Crystal	Space group	Functional	Remark	E_form [eV/atom]
intermetallic Ti3Pt2Au	No. 123	OFR2	-	-0.69
Pb2Sn2Se2STe	Pmmm	MACE-MPA-0 (machine-learned potential)	-	-0.45
ordered In0.25Ga0.5Al0.25Sb0.25As0.75	No. 38	SCAN	doubtful: it includes the strain energy of another functional's geometry	-0.30
Ti4N2AsSb	P-6m2	SevenNet-l3i5 (machine-learned potential)	doubtful: it relaxed to a cell whose proportions differ from the given one's by over 8%	-1.24
PbSbO2Br	I4mm	DFT (r2SCAN)	-	-1.36
intermetallic PtRhCu2	No. 225	TM	-	0.03
Ni3Ag	Pm-3m	TPSS	-	0.23
ordered CaHf1.5Zr0.5Ir2	No. 21	DFT (PBEsol)	-	-0.68
CaZrPt2Sn	I-4m2	DFT (PBEsol)	-	-0.86
intermetallic La2ZnIn3	No. 8	AM05	doubtful: it includes the strain energy of another functional's geometry	-0.51
RbScGeBr6	P312	MS0	-	-1.54
Hf4AgZn	P4/mmm	hybrid DFT (HSE06)	doubtful: it includes the strain energy of another functional's geometry	-0.15
thallium bismuth fluoride TlBiF4	No. 123	DFT (PBEsol)	-	-2.22
Sr6Bi3I2Br	C2/m	DFT (PBEsol)	-	-1.36
ordered Ba0.25Sr0.75GaSi	No. 187	hybrid DFT (HSE06)	-	-0.48
cesium rhodium telluride CsRhTe2	No. 166	PET-OMat-S (machine-learned potential)	-	-0.59